1. zinc- and zirconium-codoped wurtzite GaN, with 4.17% and 4.17% of cation sites occupied, respectively, stress-free, one quasi-random Ga44Zn2Zr2N48 cell, lowest unconstrained path found for polarization reversal in 48 formula units: HSE06 on r2SCAN+rVV10 geometries (remark: not checked against measurements) polarization switching barrier 106.0 meV per formula unit
2. reaction Mo(cyclo[CCHCHCHCHCH])(C6H6)* → Mo(C6H6)* + cyclo[CCHCHCHCHCH]* on Si-terminated tetragonal MoSi2(112): optB88-vdW//rev-vdW-DF2 (remark: this method puts whole depositions too far uphill) ΔE of reaction with adsorbates at infinite separation -1.39 eV
3. amorphous InGaZnO4, O atom (bonded to 1 Ga and 3 Zn; to 1 Ga and 2 Zn without the defect; 3.89 Å from the defect) at interstitial H (charge +1; as a hydroxyl; nearest metals Zn at 2.3 Å, Zn at 2.3 Å, Zn at 2.5 Å, In at 2.6 Å and Ga at 2.9 Å): r²SCAN (remark: such values missed their lab check; a learned potential made the glass) ¹⁷O quadrupole coupling C_Q (eQV_zz/h) 3.49 MHz, quadrupolar asymmetry 0.29
4. aqueous complexation reaction [Cr(NH3)4(H2O)2]3+ + NH3 = [Cr(NH3)5(H2O)]3+ + H2O: ωB97M-V/SMD//B3LYP-D4 with no outer waters (remark: this method missed its lab check; the method's mean absolute error on like measurements is 8.1 log units) binding constant expressed as log10 K at 25 °C 5.7, standard-state reaction Gibbs free energy (25 °C) -32.7 kJ/mol
5. atomic H adsorbed on Mo(110) precovered with 7.1 CO per nm², 1.12 nm² cell: optB88-vdW//rev-vdW-DF2 (remark: the same calculation in rev-vdW-DF2 missed its lab check on clean surfaces) formation energy relative to H2(g) -0.54 eV, ΔΔE_ads vs. clean surface (positive = weaker binding) 0.13 eV
6. wurtzite gallium nitride, Ca_Ga defect, in its lowest form at each charge: r²SCAN (remark: not checked against measurements) relaxation volume at charge -1, Fermi level at the top of the valence band 11.0 Å^3, relaxation volume for q = -1, E_F at the CBM 5.3 Å^3, sensitivity of the defect formation energy to biaxial tensile strain in the (001) plane, charge state -1, electron chemical potential at the VBM -213 meV/%, formation energy change per unit tensile strain under [100] uniaxial stress, q = -1, E_F at the valence band maximum -72 meV/%
7. Cu2O(100) with 5.6 bridging OH per nm² (a model of copper's native oxide), reaction MoO2Br2 → MoO2Br* + Br* (with one of the surface's OH pulled off it and onto the Mo), 1.43 nm² cell, gas at 10 Pa: transition-state theory on HSE06-D3(BJ)//r2SCAN+rVV10 (remark: r2SCAN+rVV10 missed its lab check on sticking probabilities; an electron probably moves on adsorption; the product can fall back, so it assumes a further step that takes 1 s) log10 of the net rate per site in s⁻¹ at 150 °C, ignoring competing reactions 4.2, log10 of the net rate per site in s⁻¹ at 250 °C, ignoring competing reactions 4.1, log10 of the net rate per site in s⁻¹ at 350 °C, ignoring competing reactions 3.1, log10 of the net rate per site in s⁻¹ at 450 °C, ignoring competing reactions 0.9
8. amorphous multicomponent oxide with In, Ga and Zn cations in a mole ratio of 4:2:3, O atom (bonded to 3 In; 2.82 Å from the defect) at an O vacancy holding one H (charge +1; as H on metal; the missing O was bonded to 2 In and 1 Ga; nearest metals Ga at 1.6 Å, In at 2.1 Å, In at 2.9 Å, In at 3.1 Å and Ga at 3.2 Å): LAK on r2SCAN geometries (remark: such values missed their lab check; a learned potential made the glass) ¹⁷O quadrupole coupling C_Q (eQV_zz/h) 4.16 MHz